Calculated properties

Fm-3m Ir(100) on R-3m MgCN2(01-12) / r2SCAN+rVV10 with HSE06 band edges (remark: this method failed a lab check: a barrier's change between two metals on one substrate) / electron barrier: 2.63 eV / hole barrier: 2.39 eV
tetragonal Cu2ZnSiTe4(001) with a bcc Nb(110) overlayer / r2SCAN+rVV10 with HSE06 band edges (remark: this method failed a lab check: a barrier's change between two metals on one substrate) / electron barrier: 0.56 eV / hole barrier: 0.31 eV